Computed values

| Formula | Case | Functional | Remark | Result |
|---|---|---|---|---|
| c-In2O3 | (N_O–Al_In) defect complex, charge 0, C1 symmetry, local vibrational mode: the highest of 3 | PBEsol at r2SCAN's lattice | its lab check passed, but had no case like this; may lie within the host's longitudinal optical band | harmonic vibrational frequency 614 cm-1 |
| interfacial Cu in the Ir(111)/Al2O3(0001) coincidence interface (alpha polymorph of Al2O3, Al-terminated) | solute on the most open Ir site, one per 0.77 nm², 3:1 cell match, 30° rotation, Al2O3 strain -1.1% and -1.1% | DFT-r2SCAN | not checked against measurements; an idealized interface, with no sites tried inside the Al2O3; the cell's two interfaces act on each other across the thin layer | solute segregation energy, referenced to a substitutional site in bulk Ir (negative values favour segregation) -0.42 eV |
| carbon-depositing step COH* → OH* + C* on mixed silicon/titanium-terminated Ti5Si3(0001) | - | optB88-vdW//rev-vdW-DF2 | not checked against measurements; the program warned about an electronic state; an adsorbed atom has sunk below the surface | ΔrE for separately adsorbed species -4.67 eV |
| [Hf(C2H3O2)(OH)(H2O)4]²⁺ + C2H4O2 ⇌ [Hf(C2H3O2)2(H2O)4]²⁺ + H2O in water | ligand, in any protonation state: acetate | r2SCAN-D4/SMD//B3LYP-D4 with 12 explicit outer waters | not checked against measurements, and ωB97M-V/SMD's mean absolute error on binding constants is 2.5 log units | decadic logarithm of Keq at 25 °C 3.8 |
| bare α-Al2O3(1-102) | O atom (bonded to H and C, and to Al of the surface; donating 2 H bonds to O) of intact adsorbed acetylacetone (enol), coverage 0.82 per nm² | HSE06 ΔSCF on r2SCAN+rVV10 geometries | at best metastable, as a reacted form is lower | EB(O 1s) (adsorbate-free surface E_vac = 0, calibrated to one experimental line) 539.98 eV; oxygen 1s core-electron binding energy shift (ΔCEBE) from the same level in the substrate 4.07 eV |
| bare tetragonal SrTiO3(001), SrO-ended | ordered monolayer of the sulfonic acid C18H38O3S (R-SO3H → RSO3* + H*, R = octadecyl, H* on a surface anion) | rev-vdW-DF2 | this kind of calculation missed its lab check | surface coverage that minimizes the energy per molecule (out of 2.2, 3.3 and 4.95) 2.20 molecules/nm² |
| Ge vacancy near the interface of coherently strained Si0.5Ge0.5 on a Si(001) substrate | 7.7 angstroms inside the Si0.5Ge0.5 from interface 1, at a site with 3 Ge and 1 Si bonds | HISS | one site in one model; a nearby site is lower; a lower state of another sort isn't counted; the defect moves or rebonds away from this site; the same calculation in HSE06 missed its lab check | (-1/-2) charge transition level above the VBM of Si0.5Ge0.5 0.67 eV |
| cubic ZnS | point defect Co_Zn, net magnetization 3 μB (q = 0), 2 μB (q = -1) | DFT-r2SCAN | such values missed their lab check | PL band width W(0 K) for hole capture by the -1 state 0.20 eV |
| α-cristobalite SiO2(101) surface with 4.9 single silanol groups per nm² | band of the O-H stretch of hydrogen-bonded OH bonded to Si (one mode per cell) at the reacting site before the step O-Ru(EtCp)* + N2H4 → O-Ru(NHNH2)* + EtCpH (earlier: Ru(EtCp)(dmpd) binds at O-H and loses dmpd as Hdmpd; dmpd = 2,4-dimethylpentadienyl), in-plane cell area of 1.6 nm² | rev-vdW-DF2 | - | average length of the stretching bonds 0.990 Å |
| C2H4 adlayer on the Rh(100) surface | in-plane cell area 1.16 nm² | rev-vdW-DF2 | - | average binding energy per adsorbate at 0.9 per nm², with negative meaning bound -1.43 eV; average binding energy per adsorbate at 1.7 per nm², with negative meaning bound -1.43 eV; average binding energy per adsorbate at 2.6 per nm², with negative meaning bound -1.41 eV; average binding energy per adsorbate at 3.4 per nm², with negative meaning bound -1.40 eV; average binding energy per adsorbate at 4.3 per nm², with negative meaning bound -1.38 eV; average binding energy per adsorbate at 5.2 per nm², with negative meaning bound -1.31 eV |
| bare GaSb(110) slab | etch step CH3F(g) → CH3 (on 1 Sb) + F (on 1 Ga) (CH3F breaking its C-F bond), simulation cell of 1.58 nm² | r2SCAN+rVV10 | - | zero-point energy term ΔZPE in the reaction barrier from the adsorbed state -0.05 eV; ZPE(TS) − ZPE(separated reactants) -0.02 eV; zero-point energy correction to the adsorption energy prior to reaction 0.03 eV; change in zero-point energy from the separated reactants to the product -0.03 eV |
| reaction TiCpCl3* → Ti(cyclo[CCHCHCHCH])Cl3* + H* on Si-terminated C54-TiSi2(111) precovered with 8.8 Si per nm² | in-plane cell area 1.36 nm² | rev-vdW-DF2 | this method missed its lab check on clean surfaces' barriers; the barrier may be far too high, as the top wasn't joined to the reactant; no saddle, as the path falls straight to the products | top of the proposed energy profile, referenced to the adsorbed reactant 1.04 eV; top of the proposed energy profile, with the gas-phase reactant as the zero of energy 0.46 eV |